First-principles data

With PBEsol on r2SCAN+rVV10 geometries, we obtain for a free-standing (001) film of 6 cation layers cut from monoclinic (P21/c) Hf0.5Zr0.5O2 (Hf and Zr in alternate planes, with 4 H2O taken up on each face per 27 Å² cell) (remark: not checked against measurements) an energy with respect to the bulk monoclinic (P21/c) phase and isolated H$_2$O at 0 K of -273.4 meV per cation and a relative energy of the parent bulk polymorph, referenced to bulk monoclinic P21/c of 0.1 meV per cation.

Calculations on an M-phase (P21/c) HfO$_2$ ($\bar{1}$11) film with 2 layers of metal ions and vacuum on both sides (with 4 adsorbed H$_2$O per face in a 44 Å² surface unit cell) with one-shot HSE06 on r2SCAN+rVV10 orbitals and geometries (remark: not checked against measurements) yield an energy with respect to the bulk monoclinic (P21/c) phase and isolated H$_2$O at 0 K of -204.0 meV per cation.

With PBEsol on r2SCAN+rVV10 geometries, we obtain for a free-standing (110) film of 8 cation layers cut from monoclinic (P21/c) ZrO2 (with 5 H2O taken up on each face per 39 Å² cell) (remark: not checked against measurements) an energy with respect to the bulk monoclinic (P21/c) phase and isolated H$_2$O at 0 K of -283.1 meV per cation.